DFT results

Formula  Space group  System  Theory  Remark  Result
TiMo2Se2Te4  P3m1  point defect V_Te⁰ (site 1 of 4), 36 atoms per supercell  B1WC  -  calculated largest eigenvalue gap in the neighborhood of the Fermi level 0.439 eV; calculated energy separation between the highest filled and lowest empty states 0.439 eV; net μ_spin per cell 0.000 μB; maximum spin magnetic moment on a single atom 0.059 μB
SrGa4O7  C2/c  point defect Hg_Ga (site 1 of 2), substituted fraction x = 1/8  DFT (r2SCAN)  -  a-axis length 13.67 Å; b-axis length 9.331 Å; c 5.730 Å; average distance from the impurity site to the 4 nearest atoms 2.189 Å; ΔV_atom/V_atom 2.138 %
Nb2C  P-3m1  point defect Na_Nb, substituted fraction x = 1/18  PET-MAD-S 1.6 (machine-learned potential)  -  ΔE_sub 3.48 eV
Ga2Al4N3As3  P3m1  point defect Te_As (next to 1 Al and 3 Ga), substituted fraction x = 1/9  HSE12s  -  DOS near EF (about ±0.4 eV) 0.094 states/eV per atom
scheelite-type ZrGeO4  -  vanadium substituting for germanium, substituted fraction x = 1/8  DSH  -  calculated energy separation between the highest filled and lowest empty states 5.146 eV; net μ_spin per cell 1 μB; maximum spin magnetic moment on a single atom 0.845 μB
PdSn  P63/mmc  (10-10) surface, 3.5 Å film  r²SCAN+rVV10  -  DOS near EF (about ±0.2 eV) 0.566 states/eV per atom
Z phase (TaCrN)  -  (101) surface, 11.1-Å-thick slab  DFT (PBEsol)  -  surface formation energy 3.82 J/m²
SrNiSi3(100) slab  I4mm  8.3-Å-thick slab  DFT (LDA)  doubtful: it includes the strain energy of another functional's geometry  surface formation energy 1.18 J/m²
AlB2  P6/mmm  Au substituting for Al, 1 in 24  r²SCAN+SOC  -  DOS near EF (about ±0.4 eV) 0.130 states/eV per atom
PuRu(110) slab  Pm-3m  11.7-Å-thick slab  DFT (PBEsol)  doubtful  DOS near EF (about ±0.2 eV) 2.755 states/eV per atom; spin polarization near EF 75.21 %; maximum spin magnetic moment on a single atom 5.101 μB
NaO  Immm  (010) surface, 4.8 Å film  DFT (PBEsol)  -  calculated band gap Eg 1.63 eV
VCrMnGe  F-43m  -  DFT (PBEsol)  doubtful  lowest optical phonon frequency at Γ (imaginary shown as negative) 207.9 cm^-1
CoAlF6(10-10) slab  R-3  7.2-Å-thick slab  DFT (LDA)  doubtful: it includes the strain energy of another functional's geometry  surface formation energy 1.16 J/m²
CsPO2H2  Pnma  point defect Si_P, substituted fraction x = 1/8  r²SCAN+rVV10  -  net μ_spin per cell 1 μB; maximum spin magnetic moment on a single atom 0.239 μB
Cd8STe7  Amm2  neutral Cd vacancy (site 1 of 4), 32-atom cell  hybrid DFT (HSE06)  doubtful: the run may have ended in a false, metastable or unconverged electronic or spin state  calculated largest eigenvalue gap in the neighborhood of the Fermi level 1.431 eV; calculated energy separation between the highest filled and lowest empty states 0.000 eV
KTiS2(11-20) slab  R3m  3.5-Å-thick slab  TM  doubtful: the cell's symmetry or starting geometry may have kept it from a lower structure  DOS near EF (about ±0.2 eV) 1.270 states/eV per atom